First-principles data

formula; space group; system; functional; remark; result
Pb4S3Se; Pmmm; As substituting for Se, 1 in 4; optB88-vdW; doubtful: it includes the strain energy of another functional's geometry; substitutional energy 1.76 eV
Ti6BP2; P-62m; neutral Ti vacancy (12-fold site), 27-atom cell, from the pure elements; PET-MAD-S 1.6 (machine-learned potential); -; E_f 3.07 eV
Y2GaSi2; Immm; (100) surface, 4.0 Å film; PET-OMAD-S (machine-learned potential); -; surface energy γ 1.22 J/m2
orthorhombic SnGeSi6; Pmm2, No. 25; -; HSE; -; "calculated widest DOS gap near the Fermi level E_F 0.806 eV; calculated highest occupied to lowest unoccupied eigenvalue gap 0.806 eV"
orthorhombic VNiGe(001) surface; Pnma, No. 62; slab thickness = 14.0 Å; OFR2; doubtful: it includes the strain energy of another functional's geometry; surface energy γ 2.15 J/m2
tetragonal SrRhSn; P4/nmm, No. 129; -; HSEsol; -; average DOS within approximately ±0.2 eV of the Fermi level 0.503 states/eV per atom
monoclinic Cd4HgS4Se(010) surface; Cm, No. 8; slab thickness = 4.2 Å; PET-MAD-S 1.6+D3(BJ) (machine-learned potential); -; surface energy γ 0.44 J/m2
monoclinic LaZr7Si4; C2, No. 5; dopant pair: middle; mBEEF; -; average DOS within approximately ±0.4 eV of the Fermi level 0.660 states/eV per atom
monoclinic CaAg2Cu9; C2/m, No. 12; V_Cu^{×} (site 2 of 3), 36 atoms/cell; GGA-PBEsol; -; average DOS within approximately ±0.4 eV of the Fermi level 0.323 states/eV per atom
monoclinic WAs2 (tungsten diarsenide); C2/m, No. 12; (010)-oriented surface, slab thickness = 6.6 Å; r²SCAN; -; surface energy γ 1.43 J/m2
orthorhombic LaYAl2O6; Imm2, No. 44; -; GGA-PBEsol; -; electron effective mass m* 0.78 m₀
MoIr2Co; I4/mmm; -; vdW-DF-cx; -; "average DOS within approximately ±0.2 eV of the Fermi level 0.991 states/eV per atom; mean Fermi speed 3.525 10⁵ m/s; spin polarisation in the vicinity of the Fermi level -9.59 %; largest on-site spin moment 0.971 μ_B"
La2AgCu; Pmn21; (010) surface, 22.4 Å film; r²SCAN; -; average DOS within approximately ±0.2 eV of the Fermi level 0.801 states/eV per atom
tetragonal Zr2Pt3NiSi4; P-4m2, No. 115; Pd_Ni, site fraction 1/4; HSE; -; substitutional energy -0.03 eV
Sr2CdTeO6; C2/m; neutral O vacancy (4-fold site), 30-atom cell, from the pure elements; MACE-MPA-0+D3(BJ) (machine-learned potential); -; E_f 3.00 eV
L10 NiPt; P4/mmm, No. 123; Cd_Pt, x_Cd = 25%; r²SCAN; doubtful; "average DOS within approximately ±0.4 eV of the Fermi level 0.962 states/eV per atom; spin polarisation in the vicinity of the Fermi level -49.72 %; total magnetization of the cell 3.217 μ_B; largest on-site spin moment 0.658 μ_B"
orthorhombic BaMg2S3; Immm, No. 71; Se_S (6-fold site), site fraction 1/27; LDA; doubtful: it includes the strain energy of another functional's geometry; substitutional energy 0.63 eV
Zr3AlC; Cmcm; Na substituting for Zr (15-fold site), 1 in 18; r²SCAN; -; average DOS within approximately ±0.4 eV of the Fermi level 0.614 states/eV per atom
BH3S; Pmc21; -; HSE06+D3; -; "calculated widest DOS gap near the Fermi level E_F 6.035 eV; calculated highest occupied to lowest unoccupied eigenvalue gap 6.035 eV"
tetragonal Cu8Si(101) surface; I4/mmm, No. 139; slab thickness = 13.1 Å; SOGGA; -; average DOS within approximately ±0.2 eV of the Fermi level 0.297 states/eV per atom
trigonal Ti2Co2NiSi4; P-3m1, No. 164; -; PET-OMat-S (machine-learned potential); -; bulk modulus B_0 153 GPa
ScZr4Co5; P4/mmm; (101) surface, 9.2 Å film; GGA-PBEsol; -; "average DOS within approximately ±0.2 eV of the Fermi level 0.824 states/eV per atom; spin polarisation in the vicinity of the Fermi level 4.10 %; largest on-site spin moment 0.770 μ_B"
Sn8Se5S3; P1; -; rev-vdW-DF2; -; "direction-averaged hole mass m_h (harmonic mean) 0.228 m₀; alloy formation enthalpy from the Cmc21 parent compounds SnS and SnSe 5.628 meV atom⁻¹"
Rb2PdSe2; Immm; -; sX-LDA; -; calculated E_gap 1.35 eV
CuAl2-type dichromium boride; -; -; HSE; -; average DOS within approximately ±0.4 eV of the Fermi level 0.428 states/eV per atom
tetragonal Nb4Si4Bi3Sb; I4mm, No. 107; -; r²SCAN; -; atomic volume 19.2 Å³/atom
PtAuAg2; P-6m2; (11-20) surface, 8.4 Å film; LDA; -; work function φ 4.73 eV
hexagonal HfIrGe; P63mc, No. 186; V_Hf^{×}, 36 atoms/cell; GGA-PBEsol; -; average DOS within approximately ±0.4 eV of the Fermi level 0.613 states/eV per atom
Ga6As5Sb; Pmm2; Si substituting for As (site 2 of 3), 1 in 20; r2SCAN+SOC; -; "calculated widest DOS gap near the Fermi level E_F 0.498 eV; calculated highest occupied to lowest unoccupied eigenvalue gap 0.000 eV"
ScCuGa2; Cmcm; (001) surface, 9.5 Å film; GGA-PBEsol; -; surface energy γ 1.73 J/m2
tetragonal TaCo5Al4; P4/mmm, No. 123; -; BLYP; -; average DOS within approximately ±0.2 eV of the Fermi level 0.395 states/eV per atom
monoclinic MnNi4Ge(100) surface; C2/m, No. 12; slab thickness = 15.0 Å; r²SCAN; -; magnetization M 0.85 μ_B/atom